## PtMgBaGe₂ [I-4m2]
SevenNet-0 (machine-learned potential) results
min. optical phonon freq. at Γ (imag. as negative): 16.29 cm-1

## ZnIr₄Nb₅ [P4/mmm], Ta_{Nb} center (site 2 of 3), substituted fraction x = 1/20
PET-MAD-S 1.6 (machine-learned potential) results
substitutional energy: -0.14 eV

## Zr2FeSi2 [P4/mbm], (100) surface, 12.3 Å film
LDA results
electronic density of states near the Fermi level (within about 0.2 eV): 0.695 states/eV per atom

## Zr3Ir2PdAl3 [P-62m]
GGA-PBEsol results
electronic density of states near the Fermi level (within about 0.4 eV): 0.436 states/eV per atom